Relaxed structures from a DFT study of In on Si's site next to Pt on Si's site in Si (Fd-3m)

They can include metastable forms and reference structures, such as a clean host or a free molecule. Learned potentials proposed many of the starting structures, and made any amorphous part.

A periodic cell (InPtSi254, charge -1), relaxed in HSE06:
256
Lattice="-10.8781 10.8781 10.8781 10.8781 -10.8781 10.8781 10.8781 10.8781 -10.8781" pbc="T T T"
Si 9.549 9.53 -9.507
Si 8.172 10.881 -8.157
Si 10.889 8.156 -8.13
Si 14.953 6.797 -6.793
Si 6.805 9.522 -6.801
Si 12.192 9.448 -6.666
Si 13.579 8.092 -5.377
Si 8.162 8.16 -5.44
Si 10.853 10.86 -5.395
Si 14.958 4.074 -4.075
Si 6.797 6.805 -4.086
Si 6.805 12.243 -4.082
Si 12.227 6.747 -4.037
Si 9.491 9.519 -4.048
Si 5.441 8.196 -2.753
Si 10.874 2.715 -2.716
Si 16.315 2.715 -2.716
Si 8.16 5.442 -2.728
Si 13.597 5.405 -2.687
Si 10.874 8.152 -2.711
Si 8.144 10.883 -2.701
Si 5.442 13.599 -2.724
Si 4.075 1.366 -1.363
Si 9.51 1.361 -1.358
Si 14.956 1.356 -1.354
Si 6.799 4.088 -1.372
Si 17.676 4.073 -1.354
Si 9.514 6.797 -1.355
Si 4.076 6.853 -1.413
Si 6.788 9.528 -1.353
Si 4.077 12.242 -1.365
Si 4.08 17.671 -1.366
Si 12.233 4.058 -1.34
Si 14.954 6.746 -1.306
Si 12.229 9.51 -1.343
Si 2.701 2.782 -0.067
Si 5.45 5.518 -0.079
Si 0.011 0.029 -0.003
Si 10.858 -0.004 0.009
Si 16.321 -0.001 0.003
Si 8.146 2.724 0.003
Si 13.593 2.703 0.017
Si 10.876 5.436 0.004
Si 16.319 5.406 0.037
Si 13.597 8.15 0.012
Si 2.719 8.171 -0.009
Si 8.159 8.169 0
Si 0.004 10.882 0.007
Si 5.431 10.884 0.003
Si 2.715 13.601 -0.006
Si 0.008 16.33 0.007
Si 4.054 4.205 1.225
Si 1.315 1.493 1.289
Si 9.477 -1.343 1.376
Si 6.749 1.402 1.37
Si 12.224 1.352 1.368
Si 17.684 1.358 1.363
Si 9.512 4.083 1.359
Si 14.953 4.057 1.384
Si 1.351 6.816 1.351
Si 6.801 6.812 1.352
Si 12.235 6.795 1.368
Si -1.361 9.523 1.365
Si 4.077 9.523 1.361
Si 9.517 9.524 1.364
Si 1.364 12.241 1.362
Si 6.805 12.24 1.353
Si -1.355 14.964 1.361
Si 4.08 14.958 1.353
Si 1.373 17.692 1.369
Si 5.347 2.896 2.594
Si 10.858 -2.71 2.715
Si 16.321 -2.716 2.718
Si 8.096 0.021 2.739
Si 13.593 -0.003 2.716
Si 10.862 2.717 2.724
Si 16.323 2.71 2.73
Si -0.025 2.764 2.701
Si 13.592 5.432 2.728
Si 2.718 5.459 2.697
Si 8.169 5.459 2.717
Si -0.001 8.166 2.72
Si 5.44 8.163 2.718
Si 10.883 8.166 2.722
Si -2.722 10.881 2.721
Si 2.722 10.881 2.721
Si 8.156 10.88 2.722
Si 0.001 13.599 2.72
Si 5.441 13.599 2.712
Si -2.724 16.313 2.722
Si 2.723 16.315 2.72
In 2.789 0.082 2.802
Si 6.78 4.1 4.036
Si 9.51 -4.077 4.08
Si 14.956 -4.073 4.075
Si 12.224 -1.351 4.071
Si 6.748 -1.347 4.121
Si -1.337 1.357 4.076
Si 9.489 1.362 4.081
Si 14.954 1.357 4.076
Si 1.416 4.039 4.056
Si -4.073 4.077 4.083
Si 12.225 4.077 4.084
Si -1.339 6.784 4.08
Si 4.08 6.801 4.074
Si 9.524 6.812 4.079
Si 14.955 6.794 4.083
Si -4.073 9.512 4.081
Si 1.366 9.519 4.078
Si 6.798 9.52 4.083
Si -1.359 12.239 4.079
Si 4.082 12.239 4.078
Si 1.361 14.956 4.08
Si -1.364 17.668 4.078
Pt 4.501 1.509 4.226
Si 10.874 -5.434 5.434
Si 16.315 -5.435 5.434
Si 8.145 -2.714 5.443
Si 13.593 -2.702 5.422
Si 10.862 0.005 5.436
Si 16.323 0.011 5.429
Si 2.837 2.635 5.355
Si -2.703 2.715 5.434
Si 8.1 2.705 5.424
Si 13.592 2.717 5.436
Si -5.436 5.435 5.44
Si 0.041 5.411 5.423
Si 5.449 5.444 5.429
Si 10.862 5.434 5.444
Si -2.705 8.148 5.436
Si 2.725 8.158 5.438
Si 8.162 8.163 5.443
Si 13.593 8.153 5.442
Si -5.437 10.872 5.439
Si 0.008 10.879 5.432
Si 5.435 10.878 5.44
Si -2.725 13.594 5.437
Si 2.721 13.597 5.44
Si 8.153 13.597 5.435
Si -0.006 16.305 5.443
Si 5.437 16.314 5.44
Si 5.344 -0.122 5.615
Si 14.958 -6.793 6.793
Si 6.799 -4.091 6.807
Si 12.233 -4.059 6.776
Si 9.512 -1.359 6.802
Si 14.953 -1.335 6.776
Si 1.416 1.337 6.759
Si 6.78 1.317 6.819
Si 12.225 1.365 6.796
Si -1.334 4.07 6.79
Si 4.104 4.051 6.77
Si 9.482 4.065 6.784
Si 14.955 4.075 6.794
Si -4.071 6.794 6.797
Si 1.371 6.788 6.793
Si 6.798 6.802 6.798
Si 12.229 6.795 6.802
Si -6.799 9.512 6.798
Si -1.343 9.514 6.787
Si 4.078 9.519 6.805
Si 9.523 9.52 6.804
Si -4.08 12.234 6.797
Si 1.36 12.237 6.801
Si 6.794 12.237 6.797
Si -1.364 14.95 6.797
Si 4.053 -1.494 6.925
Si 13.597 -5.406 8.124
Si 0.041 2.704 8.13
Si 2.735 5.419 8.138
Si -2.699 10.875 8.138
Si 8.16 -5.446 8.161
Si 5.45 -2.798 8.237
Si 10.876 -2.715 8.155
Si 2.718 -0.023 8.179
Si 8.169 -0.002 8.178
Si 13.592 0.009 8.151
Si 5.449 2.71 8.164
Si 10.862 2.725 8.153
Si -2.703 5.432 8.151
Si 8.155 5.441 8.16
Si 13.598 5.434 8.153
Si -5.432 8.156 8.157
Si 0.007 8.15 8.154
Si 5.444 8.161 8.163
Si 10.887 8.166 8.171
Si -8.155 10.879 8.156
Si 2.715 10.876 8.165
Si 8.154 10.881 8.154
Si -5.441 13.599 8.155
Si 12.227 -6.756 9.466
Si 9.514 -4.074 9.516
Si 6.801 -1.367 9.531
Si 12.235 -1.351 9.514
Si -1.34 1.361 9.504
Si 4.08 1.355 9.52
Si 9.524 1.36 9.531
Si -4.071 4.078 9.513
Si 1.371 4.074 9.507
Si 6.798 4.079 9.522
Si 12.229 4.083 9.514
Si -1.357 6.799 9.518
Si 4.082 6.79 9.509
Si 9.521 6.801 9.52
Si -9.505 9.528 9.533
Si -4.054 9.525 9.492
Si 1.35 9.517 9.524
Si 6.806 9.519 9.524
Si 9.515 12.237 9.509
Si -5.4 10.885 10.843
Si 8.162 -8.159 10.879
Si 10.874 -5.43 10.871
Si 8.159 -2.719 10.888
Si -0.001 0.001 10.885
Si 5.44 -0.001 10.883
Si -2.705 2.718 10.867
Si 2.725 2.719 10.878
Si 8.162 2.724 10.882
Si -5.432 5.438 10.875
Si 0.007 5.435 10.869
Si 5.444 5.444 10.88
Si -8.132 8.164 10.883
Si -2.723 8.158 10.877
Si 2.718 8.153 10.872
Si 8.178 8.17 10.888
Si 9.492 -6.767 12.238
Si 6.788 -4.072 12.247
Si 4.077 -1.358 12.242
Si 1.366 1.359 12.239
Si 6.798 1.364 12.239
Si -1.343 4.068 12.233
Si 4.078 4.086 12.238
Si -4.054 6.773 12.244
Si 1.35 6.805 12.236
Si 6.806 6.805 12.238
Si -6.666 9.462 12.181
Si 4.078 9.515 12.234
Si 8.145 -5.421 13.602
Si 5.431 -2.716 13.603
Si 2.722 0.002 13.6
Si 0.008 2.713 13.598
Si 5.435 2.721 13.597
Si -2.699 5.419 13.594
Si 2.715 5.446 13.595
Si -5.401 8.125 13.604
Si 1.364 -1.356 14.96
Si -1.359 1.36 14.958
Si 4.082 1.359 14.958
Si -4.08 4.078 14.953
Si 1.36 4.082 14.956
Si 6.794 4.078 14.956
Si 0.001 0.001 16.318
Si 2.721 2.721 16.316
Si 1.361 1.361 17.675
Si -1.364 4.078 17.669
Si -0.006 2.724 19.024

A periodic cell (InPtSi254, charge +1), relaxed in DD-r2SCAN (8.5% exact exchange):
256
Lattice="-10.8755 10.8755 10.8755 10.8755 -10.8755 10.8755 10.8755 10.8755 -10.8755" pbc="T T T"
Si 8.161 10.868 -8.148
Si 8.146 8.158 -5.439
Si 5.434 10.877 -5.435
Si 9.516 4.077 -4.07
Si 6.791 6.798 -4.078
Si 12.223 6.771 -4.052
Si 4.077 9.517 -4.077
Si 6.79 12.238 -4.074
Si 9.464 9.519 -4.035
Si 5.439 2.723 -2.724
Si 16.317 2.713 -2.713
Si 8.155 5.441 -2.722
Si 13.61 5.428 -2.708
Si 5.433 8.157 -2.716
Si 10.869 8.182 -2.715
Si 2.716 10.876 -2.717
Si 8.119 10.881 -2.683
Si 5.431 13.598 -2.716
Si 9.518 1.359 -1.36
Si 14.955 1.356 -1.356
Si 6.797 4.079 -1.36
Si 12.229 4.072 -1.352
Si 4.075 6.798 -1.36
Si 9.516 6.79 -1.357
Si 1.359 9.515 -1.359
Si 4.077 12.236 -1.355
Si 6.773 9.516 -1.337
Si 0.007 -0.008 0.006
Si 10.878 0.001 -0.001
Si 16.315 -0.001 0.003
Si 2.723 2.737 -0.018
Si 8.162 2.723 -0.003
Si 13.599 2.717 0.003
Si 0 5.435 0.003
Si 5.439 5.443 -0.003
Si 10.879 5.44 0.003
Si 2.716 8.156 0.001
Si 8.156 8.164 0
Si 5.422 10.877 0.016
Si 2.711 13.594 0.001
Si 1.369 1.377 1.342
Si 1.355 17.63 1.309
Si 9.519 -1.359 1.359
Si 14.953 -1.359 1.359
Si 6.802 1.363 1.356
Si 12.234 1.36 1.36
Si 17.678 1.355 1.364
Si -1.356 4.072 1.364
Si 4.08 4.085 1.357
Si 9.518 4.08 1.361
Si 14.955 4.076 1.363
Si 1.358 6.797 1.359
Si 6.8 6.798 1.359
Si 12.235 6.797 1.365
Si -1.361 9.516 1.36
Si 4.069 9.513 1.367
Si 9.514 9.517 1.364
Si 1.357 12.231 1.359
Si 6.795 12.234 1.363
Si 4.084 14.952 1.361
Si 2.872 0.102 2.617
Si -0.103 18.878 2.617
Si 5.44 -2.694 2.714
Si 10.876 -2.715 2.723
Si 8.163 0.006 2.714
Si 13.596 0.001 2.718
Si 0.007 2.713 2.727
Si 10.878 2.721 2.718
Si 16.315 2.716 2.721
Si 5.472 2.756 2.713
Si -2.717 5.435 2.72
Si 2.719 5.44 2.718
Si 13.595 5.436 2.721
Si 8.171 5.452 2.717
Si -0.003 8.154 2.718
Si 5.438 8.158 2.719
Si 10.877 8.161 2.721
Si 2.714 10.874 2.722
Si 8.154 10.876 2.723
Si -0.007 13.587 2.714
Si 5.434 13.592 2.724
Si 2.693 16.31 2.714
In 1.307 -1.308 4.027
Si 9.52 -4.078 4.08
Si 14.952 -4.079 4.078
Si 6.811 -1.359 4.078
Si 12.236 -1.357 4.077
Si 17.665 -1.359 4.079
Si -1.378 1.377 4.09
Si 4.12 1.411 4.075
Si 9.519 1.36 4.078
Si 14.953 1.36 4.078
Si 1.358 4.085 4.079
Si 6.817 4.101 4.079
Si 12.235 4.078 4.079
Si -1.361 6.797 4.078
Si 4.078 6.797 4.078
Si 9.522 6.805 4.081
Si -4.079 9.515 4.079
Si 1.356 9.514 4.076
Si 6.796 9.515 4.08
Si -1.361 12.231 4.078
Si 4.077 12.23 4.08
Si 1.358 14.939 4.078
Si -1.412 17.63 4.076
Si 10.876 -5.439 5.44
Si 8.162 -2.72 5.44
Si 13.593 -2.716 5.436
Si 5.44 0.005 5.413
Si 10.876 -0.003 5.434
Si -2.738 2.737 5.444
Si 2.716 2.728 5.437
Si 8.155 2.718 5.431
Si 13.594 2.718 5.437
Si -0.003 5.44 5.44
Si 5.439 5.442 5.437
Si 10.874 5.436 5.437
Si -2.719 8.156 5.437
Si 2.715 8.156 5.436
Si 8.156 8.158 5.439
Si -5.437 10.876 5.436
Si 0.002 10.874 5.434
Si 5.438 10.874 5.44
Si -2.719 13.594 5.431
Si 2.719 13.587 5.44
Si -0.006 16.31 5.413
Si 5.446 -5.448 5.455
Pt 2.818 -2.819 5.539
Si -0.103 0.102 5.592
Si 9.518 -6.8 6.8
Si 14.95 -6.796 6.796
Si 6.809 -4.08 6.8
Si 12.234 -4.074 6.794
Si 9.52 -1.361 6.798
Si 4.103 -1.349 6.823
Si 1.355 1.411 6.84
Si 6.798 1.359 6.805
Si 12.236 1.352 6.79
Si -1.364 4.085 6.801
Si 4.076 4.083 6.797
Si 9.514 4.075 6.797
Si 14.951 4.079 6.795
Si -4.081 6.798 6.795
Si 1.357 6.797 6.799
Si 6.795 6.799 6.796
Si 12.233 6.796 6.797
Si -6.797 9.517 6.797
Si -1.353 9.513 6.79
Si 4.073 9.516 6.794
Si 9.514 9.517 6.798
Si -4.076 12.236 6.797
Si 1.359 12.23 6.798
Si 6.798 12.232 6.8
Si 4.079 14.941 6.8
Si 10.872 2.703 8.142
Si -2.704 10.877 8.142
Si 10.875 -8.159 8.16
Si 8.161 -5.443 8.162
Si 13.593 -5.432 8.151
Si 5.446 -2.736 8.167
Si 10.876 -2.721 8.158
Si 2.693 0.005 8.16
Si 8.157 -0.004 8.155
Si 5.433 2.719 8.153
Si -0.007 2.755 8.193
Si -2.724 5.443 8.16
Si 2.717 5.442 8.159
Si 8.152 5.435 8.152
Si 13.592 5.436 8.153
Si -5.437 8.157 8.153
Si -0.001 8.158 8.159
Si 5.43 8.156 8.151
Si 10.873 8.155 8.154
Si -8.156 10.877 8.154
Si 2.72 10.874 8.158
Si 8.158 10.874 8.16
Si 0.003 13.592 8.155
Si 9.519 -9.52 9.523
Si 6.799 -6.8 9.52
Si 12.233 -6.786 9.506
Si 4.079 -4.08 9.529
Si 9.518 -4.08 9.519
Si 1.358 -1.359 9.531
Si 6.803 -1.355 9.523
Si -1.364 1.363 9.523
Si 4.084 1.358 9.518
Si 9.516 1.356 9.515
Si -4.08 4.079 9.517
Si 1.359 4.101 9.538
Si 6.795 4.077 9.516
Si 12.234 4.057 9.493
Si -6.799 6.798 9.512
Si -1.362 6.798 9.52
Si 4.076 6.799 9.515
Si 9.512 6.794 9.51
Si -4.058 9.516 9.493
Si 1.36 9.515 9.517
Si 6.785 9.517 9.506
Si -6.795 12.238 9.51
Si 10.868 5.402 10.839
Si -5.403 10.881 10.839
Si 8.159 -8.161 10.88
Si 5.441 -5.443 10.881
Si 2.719 -2.72 10.883
Si 8.157 -2.725 10.878
Si -0.007 0.006 10.883
Si 5.434 -0.004 10.878
Si 10.873 -0.003 10.874
Si -2.724 2.723 10.883
Si 2.711 2.718 10.876
Si 8.151 2.712 10.872
Si -5.442 5.441 10.876
Si 5.431 5.435 10.872
Si -0.003 5.452 10.892
Si -8.159 8.158 10.867
Si -2.72 8.164 10.877
Si 2.718 8.158 10.877
Si 8.137 8.151 10.858
Si 6.798 -4.08 12.238
Si 4.077 -1.361 12.24
Si 1.357 1.36 12.239
Si 6.795 1.356 12.236
Si -1.36 4.08 12.238
Si 4.077 4.075 12.234
Si 9.511 4.072 12.232
Si -4.078 6.79 12.236
Si 1.361 6.805 12.243
Si 6.79 6.794 12.232
Si -6.756 9.519 12.184
Si 9.497 9.505 12.218
Si 5.438 -2.721 13.596
Si 2.714 -0.003 13.597
Si 8.154 -0.003 13.594
Si -0.002 2.721 13.598
Si 5.422 2.703 13.593
Si -2.718 5.44 13.599
Si 2.716 5.436 13.594
Si 8.119 5.402 13.589
Si 5.434 8.155 13.593
Si -4.073 4.072 14.95
Si -6.773 6.772 14.945
Si 6.785 -6.786 14.953
Si 4.073 -4.074 14.954
Si 1.356 -1.357 14.956
Si -1.361 1.36 14.955
Si 4.069 1.352 14.957
Si 1.359 4.078 14.955
Si 6.773 4.057 14.955
Si 5.43 -5.432 16.314
Si 2.715 -2.716 16.314
Si -0.003 0.002 16.316
Si -2.718 2.717 16.319
Si 2.716 2.718 16.314
Si 5.433 5.436 16.313
Si 1.358 1.36 17.674
Si 1.358 -1.359 20.386

A periodic cell (InPtSi254, net moment 1 μB), relaxed in DD-r2SCAN (8.5% exact exchange):
256
Lattice="-10.8755 10.8755 10.8755 10.8755 -10.8755 10.8755 10.8755 10.8755 -10.8755" pbc="T T T"
Si 8.138 8.145 -5.437
Si 14.945 4.088 -4.089
Si 6.785 6.79 -4.072
Si 9.531 9.492 -4.102
Si 6.8 12.231 -4.086
Si 4.079 14.956 -4.076
Si 12.093 6.709 -4.003
Si 5.433 2.717 -2.718
Si 16.307 2.728 -2.725
Si 8.149 5.432 -2.715
Si 13.574 5.426 -2.714
Si 10.833 8.145 -2.682
Si 5.432 8.156 -2.719
Si 8.168 10.872 -2.738
Si 5.441 13.591 -2.724
Si 2.72 16.317 -2.711
Si 4.076 1.36 -1.357
Si 14.952 1.364 -1.363
Si 6.791 4.076 -1.356
Si 4.074 6.799 -1.359
Si 1.358 9.515 -1.36
Si 6.803 9.513 -1.369
Si 4.081 12.222 -1.376
Si 1.362 14.955 -1.356
Si 12.233 4.064 -1.348
Si 9.482 6.795 -1.329
Si 0.005 -0.005 0.02
Si 5.436 0.007 0.005
Si 10.877 -0.002 0.003
Si 16.309 0.003 -0.003
Si 2.723 2.733 -0.008
Si 8.16 2.72 -0.001
Si 13.593 2.71 0.008
Si 5.436 5.443 0
Si 10.873 5.437 0.001
Si 2.717 8.158 0.001
Si 8.137 8.159 0.018
Si 0.002 10.874 0.003
Si 5.443 10.874 -0.009
Si 2.72 13.573 -0.021
Si 4.078 14.922 1.329
Si 4.079 -1.356 1.379
Si 14.951 -1.357 1.359
Si 1.368 1.377 1.361
Si 6.804 1.363 1.361
Si 12.235 1.355 1.365
Si 17.667 1.362 1.357
Si 4.08 4.087 1.36
Si 9.518 4.08 1.362
Si 14.952 4.083 1.354
Si 1.356 6.799 1.359
Si 6.786 6.801 1.372
Si 12.235 6.798 1.357
Si -1.355 9.516 1.365
Si 4.081 9.516 1.356
Si 9.516 9.518 1.358
Si 1.361 12.232 1.358
Si 6.801 12.231 1.354
Si -1.363 14.947 1.361
Si 1.355 17.672 1.379
Si 16.308 -2.719 2.718
Si 8.161 0 2.72
Si 13.594 -0.002 2.723
Si 19.021 -0.002 2.714
Si 2.793 0.105 2.74
Si 0.002 2.729 2.714
Si 10.878 2.72 2.72
Si 16.31 2.723 2.715
Si 5.476 2.759 2.711
Si 2.719 5.443 2.718
Si 13.595 5.439 2.717
Si 8.171 5.455 2.718
Si 0.001 8.157 2.723
Si 5.432 8.161 2.727
Si 10.879 8.161 2.716
Si -2.721 10.872 2.72
Si 2.722 10.876 2.717
Si 8.159 10.875 2.718
Si -0.001 13.59 2.72
Si 5.441 13.59 2.714
Si 2.719 16.269 2.679
Si -0.106 18.958 2.741
Pt 1.237 -1.237 3.826
Si 14.95 -4.077 4.081
Si 6.803 -1.357 4.081
Si 12.234 -1.362 4.079
Si 17.667 -1.361 4.077
Si -1.353 1.352 4.059
Si 4.146 1.423 4.1
Si 9.52 1.363 4.078
Si 14.952 1.363 4.078
Si -4.076 4.075 4.074
Si 1.361 4.084 4.077
Si 6.823 4.105 4.084
Si 12.237 4.082 4.079
Si -1.364 6.798 4.078
Si 4.076 6.8 4.081
Si 9.526 6.809 4.081
Si 1.361 9.517 4.079
Si 6.799 9.518 4.08
Si -1.364 12.23 4.078
Si 4.082 12.233 4.077
Si 1.357 14.948 4.081
Si -1.423 17.604 4.101
Si 10.873 -5.441 5.44
In 2.705 -2.705 5.436
Si 8.16 -2.719 5.436
Si 13.592 -2.72 5.438
Si 0.025 -0.026 5.39
Si 10.876 0.001 5.438
Si 16.31 0 5.435
Si 5.495 0.052 5.448
Si -2.714 2.713 5.433
Si 2.73 2.736 5.438
Si 8.185 2.746 5.438
Si 13.594 2.722 5.439
Si -5.436 5.435 5.438
Si 0 5.44 5.434
Si 5.442 5.446 5.439
Si 10.887 5.45 5.439
Si -2.723 8.156 5.439
Si 2.719 8.159 5.438
Si 8.159 8.161 5.44
Si -0.002 10.875 5.438
Si 5.44 10.877 5.44
Si -2.746 13.565 5.438
Si 2.718 13.59 5.436
Si -0.052 16.255 5.448
Si 9.512 -6.798 6.801
Si 14.947 -6.8 6.799
Si 6.787 -4.07 6.787
Si 12.232 -4.078 6.796
Si 9.517 -1.358 6.797
Si 14.952 -1.362 6.792
Si 1.383 1.343 6.773
Si 6.84 1.398 6.804
Si 12.236 1.361 6.797
Si -1.356 4.075 6.79
Si 4.085 4.09 6.803
Si 9.534 4.096 6.8
Si -4.081 6.796 6.8
Si 1.361 6.799 6.792
Si 6.8 6.803 6.799
Si 12.24 6.803 6.803
Si -6.803 9.51 6.803
Si -1.362 9.515 6.797
Si 4.077 9.518 6.796
Si 9.516 9.519 6.802
Si -4.097 12.216 6.8
Si 1.358 12.233 6.797
Si 6.797 12.238 6.801
Si -1.399 14.91 6.804
Si 4.166 -1.218 6.872
Si 13.592 -0.007 8.149
Si 0.003 2.707 8.137
Si 0.007 8.158 8.149
Si 10.872 -8.158 8.163
Si 8.147 -5.432 8.15
Si 13.592 -5.435 8.155
Si 5.449 -2.699 8.162
Si 10.874 -2.719 8.156
Si 2.729 0.042 8.194
Si 8.165 0.004 8.16
Si 5.442 2.726 8.16
Si 10.878 2.723 8.159
Si -2.717 5.434 8.151
Si 2.719 5.443 8.157
Si 8.158 5.441 8.157
Si -5.442 8.154 8.164
Si 5.434 8.158 8.155
Si 10.876 8.159 8.162
Si -8.16 10.874 8.162
Si -2.723 10.873 8.159
Si 2.718 10.876 8.156
Si 8.157 10.879 8.163
Si -0.004 13.585 8.16
Si 9.52 -9.52 9.53
Si 6.793 -6.794 9.512
Si 12.232 -6.79 9.513
Si 4.068 -4.069 9.498
Si 9.511 -4.077 9.512
Si 1.361 -1.362 9.509
Si 6.811 -1.358 9.528
Si -1.354 1.353 9.504
Si 4.08 1.393 9.547
Si 9.522 1.36 9.519
Si -4.076 4.076 9.511
Si 1.362 4.072 9.506
Si 6.799 4.084 9.52
Si -6.802 6.802 9.531
Si -1.347 6.794 9.5
Si 4.076 6.8 9.517
Si 9.515 6.799 9.518
Si -9.518 9.518 9.526
Si -4.08 9.513 9.52
Si 1.36 9.517 9.515
Si 6.789 9.519 9.513
Si -1.36 12.229 9.519
Si 8.153 -8.154 10.875
Si 5.43 -5.43 10.863
Si 10.872 -5.434 10.872
Si 2.717 -2.718 10.872
Si 8.164 -2.718 10.884
Si 0.002 -0.003 10.87
Si 5.438 0.002 10.877
Si -2.715 2.715 10.867
Si 2.716 2.738 10.894
Si 8.155 2.715 10.875
Si -5.435 5.435 10.874
Si 0.001 5.432 10.867
Si 5.432 5.439 10.876
Si 10.868 5.439 10.88
Si -8.166 8.165 10.897
Si -2.698 8.155 10.855
Si 2.717 8.158 10.876
Si 8.142 8.152 10.868
Si 9.513 -6.792 12.233
Si 6.792 -4.077 12.23
Si 4.077 -1.36 12.233
Si 1.357 1.359 12.234
Si 6.795 1.357 12.238
Si -1.356 4.073 12.229
Si 4.074 4.089 12.247
Si -4.047 6.797 12.205
Si 1.359 6.794 12.231
Si 6.788 6.795 12.235
Si -1.357 9.514 12.234
Si 9.498 9.507 12.236
Si 8.152 -5.435 13.591
Si 5.436 -2.72 13.592
Si 2.714 -0.005 13.592
Si 0 2.716 13.594
Si 5.42 2.704 13.594
Si -2.715 5.434 13.589
Si 2.714 5.443 13.602
Si 8.116 5.399 13.587
Si -5.394 8.156 13.555
Si -0.001 8.153 13.593
Si -6.72 6.719 14.812
Si 4.08 -4.081 14.953
Si 1.361 -1.362 14.955
Si 6.793 -1.362 14.954
Si 4.066 1.349 14.956
Si -1.355 1.354 14.955
Si -4.067 4.066 14.951
Si 1.357 4.076 14.956
Si 6.77 4.052 14.959
Si -1.359 6.793 14.953
Si 2.721 -2.722 16.315
Si 0.003 -0.004 16.316
Si 5.425 -0.012 16.314
Si -2.711 2.711 16.314
Si 2.714 2.715 16.315
Si -5.432 5.431 16.295
Si 5.429 5.433 16.314
Si 1.356 1.359 17.678
